Calculated properties

| Compound | Space group | Method | Remark | ΔH_mix relative to BaSrTi2O6 (R3m) and BaSrZr2O6 (R3m) [meV atom⁻¹] |
|---|---|---|---|---|
| ordered Ba0.5Sr0.5Zr0.5Ti0.5O3 | F-43m, No. 216 | rigid-ion Morse (force field) | doubtful: the cell and its end members may not have kept one structure | -7.575 |